Computed values

FeNbTe4 in P2/m was studied in rev-vdW-DF2, where its ΔHf equals -0.19 eV/atom.
TaHf2NbC4 in Pmmm was studied in PW91 (remark: doubtful: it includes the strain energy of another functional's geometry), where its ΔHf equals 0.05 eV/atom.
ordered Sn0.1875Ge0.8125 in P3m1 was studied in PET-OMat-S (machine-learned potential), where its ΔHf equals 0.04 eV/atom.
ScCuF4 in R-3m was studied in PET-MAD-S 1.6+D3(BJ) (machine-learned potential), where its ΔHf equals -3.12 eV/atom.
PdNiGeSi in Pm was studied in PBE (remark: doubtful: it includes the strain energy of another functional's geometry), where its ΔHf equals -0.39 eV/atom.
Within rSCAN, NaTlCl3 in Fm-3m is found to have a ΔHf of -1.20 eV/atom.
Within revPBE, Co2Ni2VSi3 in Pm (remark: doubtful: it includes the strain energy of another functional's geometry) is found to have a ΔHf of -0.38 eV/atom.
Within SevenNet-l3i5 (machine-learned potential), ordered Hf0.75Zr0.25O2 in P-4m2 is found to have a ΔHf of -3.45 eV/atom.
ordered Mg0.5Zn0.5Se in P3m1 was studied in LDA, where its ΔHf equals -0.90 eV/atom.
Within PBEsol, Pt2Pb7Sn in Cm is found to have a ΔHf of -0.15 eV/atom.
Within PBE, CePt2Si2 in P4/nmm (remark: doubtful: it includes the strain energy of another functional's geometry) is found to have a ΔHf of -1.05 eV/atom.
Within r²SCAN+rVV10, AlBP2 in P-3m1 (remark: doubtful: it includes the strain energy of another functional's geometry) is found to have a ΔHf of 0.06 eV/atom.
AgPdNi2Si4 in Pm was studied in PBEsol, where its ΔHf equals -0.29 eV/atom.
InAlO3 in R3m was studied in PBE (remark: doubtful: it includes the strain energy of another functional's geometry), where its ΔHf equals -1.98 eV/atom.
Within LDA, V6PN2 in P-31m (ordering with P-31m symmetry, 33% of pairs unlike) is found to have a ΔHf of -0.91 eV/atom.
NbSeTe in R3m was studied in r²SCAN+rVV10 (remark: doubtful: it includes the strain energy of another functional's geometry), where its ΔHf equals -0.72 eV/atom.
Within LDA, a two-dimensional (2D) nanosheet of SbI2 is found to have a ΔHf of -0.24 eV/atom.
CdMnTe2 in Pm was studied in PBEsol, where its ΔHf equals -0.15 eV/atom.
Within revPBE, Ag2PbO2 in C2/c is found to have a ΔHf of -0.52 eV/atom.
Within LDA, In2S2Se in P-3m1 (remark: doubtful: it includes the strain energy of another functional's geometry) is found to have a ΔHf of -0.33 eV/atom.
ordered Mo0.75W0.25Se2 in Imm2 was studied in LAK (remark: doubtful: it includes the strain energy of another functional's geometry), where its ΔHf equals -0.61 eV/atom.
Within LDA, NbW3S8 in P63/mmc (remark: doubtful: it includes the strain energy of another functional's geometry) is found to have a ΔHf of -1.06 eV/atom.
Within PBEsol, Pt3PdGe2Si2 in Pm is found to have a ΔHf of -0.60 eV/atom.
Within SCAN, W2Mo2S3Se5 in P3m1 (remark: doubtful: it includes the strain energy of another functional's geometry) is found to have a ΔHf of -0.70 eV/atom.
ScBN2 in C2/m was studied in LDA (remark: doubtful: it includes the strain energy of another functional's geometry), where its ΔHf equals -1.50 eV/atom.
InAl2NP2 in I-4m2 was studied in PET-OMAD-S (machine-learned potential), where its ΔHf equals -0.47 eV/atom.
Within PBE, Ge3SnTi2O9 in P4/mmm is found to have a ΔHf of -1.63 eV/atom.
PbSi2C2Sn in P3m1 was studied in SevenNet-l3i5 (machine-learned potential), where its ΔHf equals 0.44 eV/atom.
Within PBEsol, MnFe2Ni9 in P4/mmm (remark: doubtful: it includes the strain energy of another functional's geometry) is found to have a ΔHf of -0.08 eV/atom.
Within SCAN, ZrNiSi2 in Pmm2 (remark: doubtful: it includes the strain energy of another functional's geometry) is found to have a ΔHf of -0.49 eV/atom.
NaAgPdH4 in P42/mmc was studied in SevenNet-l3i5 (machine-learned potential) (remark: doubtful: it relaxed to a cell whose proportions differ from the given one's by over 8%), where its ΔHf equals 0.02 eV/atom.
Experimentally, K2SnCl6 (Fm-3m) has a formation enthalpy of -1518 kJ/mol (single crystal, 298 K). Within PBE, tetragonal K2SnCl6 in P4/mnc is found to have a ΔHf of -1.49 eV/atom.